Task: estimate the optB88-vdW result for a (001) slab of Hf₂N [Pnnm, No. 58] (d_slab = 9.6 Å) (remark: doubtful: it includes the strain energy of another functional's geometry).
Answer: surface energy 2.55 J/m^2

Task: estimate the DFT-r2SCAN result for a (110) slab of Ti₂Ni₃Si₄ [Cmce, No. 64] (d_slab = 7.0 Å).
Answer: surface energy 1.95 J/m^2

Task: estimate the DFT-r2SCAN result for a (112̄0) slab of NiBiTe [P3m1, No. 156] (d_slab = 4.0 Å).
Answer: surface energy 0.47 J/m^2

Task: estimate the r2SCAN+rVV10+SOC result for a (0001) slab of IrPt₃Sb₈ [R3̄, No. 148] (d_slab = 7.5 Å) (remark: doubtful: it includes the strain energy of another functional's geometry).
Answer: surface energy 1.36 J/m^2

Task: estimate the DFT-HSE06 result for a (110) slab of WSb₂S [C2/m, No. 12] (d_slab = 6.3 Å) (remark: doubtful: it includes the strain energy of another functional's geometry).
Answer: surface energy 0.90 J/m^2

Task: estimate the PET-MAD-S 1.6 (machine-learned potential) result for a (112̄0) slab of SrCaAu₂Zn₂ [P3̄m1, No. 164] (d_slab = 6.8 Å).
Answer: surface energy 0.87 J/m^2

Task: estimate the PET-MAD-S 1.6 (machine-learned potential) result for a (100) slab of BaPt₂GeBi [P2₁/m, No. 11] (d_slab = 9.5 Å).
Answer: surface energy 0.55 J/m^2

Task: estimate the DFT-r2SCAN result for a (010) slab of RhCo₄Pt₃ [C2/m, No. 12] (d_slab = 5.3 Å).
Answer: surface energy 2.18 J/m^2

Task: estimate the MACE-MPA-0 (machine-learned potential) result for a (112̄0) slab of Ti₄AuGaC₂ [P6̄m2, No. 187] (d_slab = 6.1 Å).
Answer: surface energy 2.08 J/m^2

Task: estimate the r2SCAN+rVV10 result for the (10-10) surface of AgCrTe2 [R-3m] (5.7 Å film) (remark: doubtful: it includes the strain energy of another functional's geometry).
Answer: surface energy 0.57 J/m^2

Q: What does DFT (LDA) give for a (100) slab of Ca₂Al₃ [Fdd2, No. 43] (d_slab = 7.6 Å) (remark: doubtful: it includes the strain energy of another functional's geometry)?
A: The surface energy is 0.94 J/m^2.

Task: estimate the HISS result for the (001) surface of CrFe2Pd8 [C2/m] (11.6 Å film) (remark: not the ground state; doubtful: it includes the strain energy of another functional's geometry).
Answer: surface energy 1.55 J/m^2